Computed values

LDA on r²SCAN+rVV10 geometries run on a free-standing (100) film of 6 cation layers cut from monoclinic (P21/c) ZrO2, with 2 H2O taken up on each face per 28 Å² cell (remark: not checked against measurements; sensitive to the arrangement of H) finished: magnitude of the vacuum potential step across the slab = 0.00 eV
PBEsol on r²SCAN+rVV10 geometries run on a free-standing (010) film of 6 cation layers cut from antipolar orthorhombic (Pbca) Hf0.5Zr0.5O2, indexed on a 10.0 × 5.2 × 5.1 Å cell, Hf and Zr in alternate planes, with 2 H2O taken up on each face per 51 Å² cell (remark: not checked against measurements; sensitive to the arrangement of H) finished: magnitude of the vacuum potential step across the slab = 0.23 eV
r²SCAN on r²SCAN+rVV10 geometries run on a free-standing (100) film of 8 cation layers cut from polar orthorhombic (Pca21) HfO2, polar axis c, with 2 H2O taken up on each face per 25 Å² cell (remark: not checked against measurements; sensitive to the arrangement of H) finished: magnitude of the vacuum potential step across the slab = 0.01 eV